{"formula": "SrIn₄", "sg": "#139", "case": "r2SCAN structure", "xc": "HSE", "v_F (Fermi-surface average) [×10⁵ m/s]": 11.2}
{"formula": "surface dissociation step C₂H₄(ad) → 2 CH₂(ad) on nickel(111)", "xc": "optB88-vdW//rev-vdW-DF2", "remark": "the same calculation in rev-vdW-DF2 missed its lab check", "activation energy (E_a) relative to the adsorbed reactant state [eV]": 1.02, "transition-state energy relative to the gas-phase reactant [eV]": 0.01}